Compound & Space group & Case & Functional & Remark & Result \\
\hline
a Ge vacancy near the interface of GeO2 on Ge(001) & - & 7.9 Å into the Ge from interface 1, at a site bonded to 4 Ge, Fermi level at the VBM of Ge, against Ge & HSE06 & one site in one model; a nearby site is lower; a lower state of another sort isn't counted; not checked against measurements & formation energy (charge -4) 4.94 eV \\
β-trisilicon tetranitride & - & vacancy–Ti defect pair (VN–TiSi), on the N site with 3 Si neighbours at a mean 1.73 Å, net spin 0 μB at charge +1 and 1 μB at charge 0 & HISS + one-dimensional multiphonon theory with HSE06 coupling & depends on where the coupling is taken; such values missed their lab check badly, and real capture can be far faster & direct multiphonon capture cross-section at 300 K (hole capture at charge 0) 1.6e-19 cm² \\
third intermediate in the aqueous cleavage of the Si-Si bond of SiHF2-SiH3 (a cluster model of silicon) by HF2⁻ with NH4⁺ & - & 3 further explicit waters, etchant at 1 mol/L, its parts already together, associative path; at this point: with the bond broken and a new group on the center & ωB97M-V/SMD//B3LYP-D4 & - & intrinsic atomic orbital charge on the central Si 1.80 e; intrinsic atomic orbital charge on the leaving Si -0.25 e \\
4H-carborundum & - & F–Ti defect pair (F$_\text{i}$–Ti$_\text{Si}$), 4H polytype, charge +1, on the Si site with 4 C at 1.88 to 1.89 Å & r2SCAN & such values missed their lab check & initial-state C 1s binding-energy shift from the perfect crystal (mean over 3 atoms 2.1 Å from the defect's centre) -0.02 eV; initial-state C 1s binding-energy shift from the perfect crystal (one atom 2.4 Å from the defect's centre) 2.17 eV; initial-state C 1s binding-energy shift from the perfect crystal (one atom 3.0 Å from the defect's centre) 1.59 eV; initial-state Si 2p binding-energy shift from the perfect crystal (one atom 3.1 Å from the defect's centre) 0.31 eV; initial-state Si 2p binding-energy shift from the perfect crystal (mean over 2 atoms 3.2 Å from the defect's centre, the lower in value of 2 sorts there) 0.31 eV; initial-state Si 2p binding-energy shift from the perfect crystal (mean over 3 atoms 3.2 Å from the defect's centre, the higher in value of 2 sorts there) 0.47 eV \\
the reactant complex of the gas-phase ligand exchange TiHCpCl2 + AlH3 → TiH2CpCl + AlH2Cl & - & singlet & PW6B95-D3(BJ)//ωB97X-D3(BJ) & not checked against measurements & enthalpy at 298 K relative to the separated reactants -120.3 kJ/mol \\
Al (aluminium) & Fm-3m & F-N complex (off-center substitutional F at the Al site, interstitial N), 108-site supercell & RPBE on rescaled r2SCAN geometries & not checked against measurements; may include binding to the vacancy beside F; the interaction reaches far, so further shells and periodic images may matter; only an order of magnitude, with no vibrational entropy & log10 of the equilibrium pairing constant (the pairs' concentration over the product of the lone atoms', all per host atom, in dilute solution at 100 °C) 4.6; log10 of the equilibrium pairing constant (the pairs' concentration over the product of the lone atoms', all per host atom, in dilute solution at 400 °C) 2.9 \\
pre-reactive complex of the abstraction Nb(CH$_{3}$)$_{3}$Cl$_{2}$ + O → Nb(CH$_{2}$)(CH$_{3}$)$_{2}$Cl$_{2}$ + OH in the gas phase & - & triplet & ωB97X-D3(BJ) & - & entropy at 298 K and 1 bar relative to the separated reactants -73.1 J/(mol K); Nb-O distance (additional bond between the two reactants) 1.67 Å; Nb-O Mayer bond order (additional bond between the two reactants) 2.18; total Hirshfeld charge on the first reactant's atoms 0.36 e; net spin population on the first reactant's atoms 1.98 \\
AlN (aluminium nitride) & - & Ti–C defect pair (TiAl–CN), charge +1, spin 1/2, about C3v symmetry, nucleus: Ti with 3 N at 1.92 Å and 1 C at 1.97 Å, part of the defect, 1.97 Å from the atom with the most spin & r2SCAN on HSE06 geometries & - & net spin on the atom (in its Voronoi cell) 0.203 electrons \\
hexagonal lanthanum(III) oxide & - & Y–Al defect pair (YLa–AlLa), charge -1, spin 1/2, about Cs symmetry, nucleus: La with 7 O at 2.36 to 2.72 Å, 6.96 Å from the atom with the most spin & DD-PBE0 on HSE06 geometries & - & net spin on the atom (in its Voronoi cell) 0.004 electrons \\
surface step Si$_{3}$H$_{8}$(ads) → SiH$_{3}$SiH$_{2}$(ads) + SiH$_{3}$(ads) on Co/Si-terminated CoSi(100) with a preadsorbed acac coverage of 2.6 nm⁻² & - & 1.56 nm² cell, acac: acetylacetonate & r2SCAN+rVV10//rev-vdW-DF2 & the same calculation in rev-vdW-DF2 missed its lab check on clean surfaces' barriers; the slab's lower magnetic state isn't used & reverse activation barrier from the separately adsorbed products 0.69 eV; energy of the transition state relative to the gas-phase reactant -0.84 eV \\
gas-phase dissociative ionization e⁻ + Te(NH2)(NHtBu) → Te(NH2) + NHtBu⁺ (rearranged) + 2 e⁻ & - & - & B2GP-PLYP-D3(BJ)//ωB97X-D3(BJ) & not checked against measurements & thermochemical threshold energy at 0 K 7.07 eV \\
Pt (platinum) & Fm-3m & aluminum replacing platinum at the 60-degree (1/2)⟨110⟩ dislocation, Burgers vector 1/2⟨110⟩, line along ⟨110⟩, glide plane (111), one defect per 8.3 Å of line & PBEsol & - & distance from Al to its nearest atom (in the bulk) 2.72 Å; Löwdin charge of Al (in the bulk) -0.48 e \\
6L WSe$_{2}$ stack with AbA BcB CaC BcB CaC AbA stacking & - & sites lettered from the bottom, anions in capitals & r2SCAN+rVV10 & not checked against measurements & share of the conduction band minimum on layer 5 from the bottom 12 %; share of the conduction band minimum on layer 6 from the bottom 2 % \\
RuTi & Pm-3m & vacancy-assisted Be migration, on Ti's site, paired with a vacancy of Ti, rich limits set by the pure elements or spontaneous vacancies, ignoring other compounds & r2SCAN & this method missed its lab check; may not be converged with the cell's size; an upper bound; diffusion in real samples may be far faster & activation energy of diffusion with equilibrium vacancies (Ru-rich) 5.18 eV; activation energy of diffusion with equilibrium vacancies (Ti-rich) 6.87 eV \\
low-density a-InGaZnO$_{4}$ model with ρ = 5.24 g·cm⁻³ & - & In atom (neighbours O at 2.08, 2.11, 2.14, 2.20 and 2.32 Å; nearest metal Zn at 2.76 Å; 3.59 Å from the defect) at an O vacancy with one H 3.9 Å away (charge 0; as H on metal; the missing O was bonded to 1 In, 2 Ga and 1 Zn; the metals nearest to the vacant site are In at 2.0 Å, Zn at 2.3 Å, Zn at 2.4 Å, In at 2.6 Å and Zn at 3.5 Å) & LAK on r2SCAN geometries & not checked against measurements; a learned potential made the glass; it may ionize in a larger cell; the isotropic part lacks core polarization; this form is never the stable one in HSE06 & isotropic ¹¹⁵In hyperfine coupling 253 MHz; principal ¹¹⁵In hyperfine value (smallest in size) 251 MHz; principal ¹¹⁵In hyperfine value (middle in size) 252 MHz; principal ¹¹⁵In hyperfine value (largest in size) 255 MHz \\
the reaction Co(acac)2* + H* → Co(acac)* + Hacac* on Co/Si-terminated CoSi2(110) & - & Hacac: acetylacetone (enol), acac: acetylacetonate & rev-vdW-DF2 & this method puts whole depositions too far uphill & reaction energy (each species adsorbed separately) -1.21 eV \\
MoP (molybdenum monophosphide) & P-6m2 & vacancy-assisted Ga migration, on Mo's site, paired with a vacancy of Mo, rich limits set by the pure elements or spontaneous vacancies, ignoring other compounds & optB86b-vdW on r2SCAN geometries & the same calculation in r2SCAN missed its lab check; a structure wasn't relaxed in its final electronic state; diffusion in real samples may be far faster & activation energy of diffusion with equilibrium vacancies (Mo-rich) 5.46 eV; activation energy of diffusion with equilibrium vacancies (P-rich) 4.08 eV \\
Al$_{3}$O$_{3}$N in non-crystalline form & - & reaction Al-O + NH3 → Al-NH2 + H-O of one molecule with one Al-O bond, at one 1.98 Å bond picked as typical, with the attacked Al bonded to 3 O and 2 N, and the leaving O to 3 Al at angles of 88° and 123° to the bond & rev-vdW-DF2 on r2SCAN+rVV10 geometries & not checked against measurements; a learned potential made the glass; other bonds change too; the search is unsure in glasses with a metal & energy of the molecule beside the bond before it reacts (relative to the free gas and the empty glass) 3.11 eV \\
amorphous phase of In-Ga-Zn-O with 3:2:1 cation stoichiometry & - & O atom (bonded to 2 In and 1 Ga at 1.86 to 2.20 Å), defect-free, quenched sample 5 & LAK on r2SCAN geometries & such values missed their lab check; a learned potential made the glass & quadrupole coupling C_Q of ¹⁷O 3.95 MHz \\
bare C54-TiSi2(001) & - & N atom (in C3H8N; bonded to 2 C, and to Ti of the surface) of reacted Ti(NEtMe)4 (split into C9H24N3Ti (on Si and Ti) and C3H8N (on Ti)), coverage 0.64 per nm² & PBEsol ΔSCF on r2SCAN+rVV10 geometries & its lab check passed, but had no case like this; the thin slab distorts; the surface is metastable, as it has a lower form; other products may be lower & core-level N 1s binding energy (from the Fermi level, calibrated to one measured line) 397.75 eV \\
VN (vanadium mononitride) & P-6m2 & V_N–Cl complex, Cl next to 6 V and 8 N, including the vacancy's formation, Cl taken from HCl with release of H2, removed N referred to the pure element & PBEsol on rescaled r2SCAN geometries & not checked against measurements & solution energy (without zero-point energy) 4.97 eV; solution energy (with zero-point energy from r2SCAN) 5.01 eV \\
TiSi$_{2}$O$_{6}$ in non-crystalline form & - & reaction Si-O + H2O → Si-OH + H-O of one molecule with one Si-O bond, at one 1.64 Å bond picked for a low product, with the attacked Si bonded to 4 O, and the leaving O to 1 Si and 1 Ti at an angle of 140° to the bond & transition-state theory on r2SCAN+rVV10 & not checked against measurements; a learned potential made the glass; other bonds change too; the search is unsure in glasses with a metal; includes the molecule's move from another atom, where it may react more easily; no tunnelling or back reaction & log10 of the rate constant in s⁻¹ (once the molecule is beside the bond, 400 °C) 4.6; log10 of the rate constant in s⁻¹ (once the molecule is beside the bond, 900 °C) 8.2 \\
Ir & Fm-3m & randomly placed Pt atoms on Ir sites, 5.8 per 100 lattice sites & PBEsol & - & density 22.6 g/cm³; volume change from the perfect crystal with as many sites (uncertain by 0.5 points or more) 0.4 % \\
dimerized Si(100)-(2×1) with one terminal Si-Cl bond per dimer atom & - & etch step (*O)(*Si)(*SiCl)SiCl + Cl(g) → (*Si)(*SiCl)SiCl2 + *O• (Cl• breaking the Si-O back bond, from the Si side; O inserted in one of its back bonds), 1.18 nm² cell & RPBE//r2SCAN+rVV10 & not checked against measurements; other bonds change too; without the halogen atom's spin-orbit coupling & reaction energy (from the separated reactants to the product) -0.61 eV \\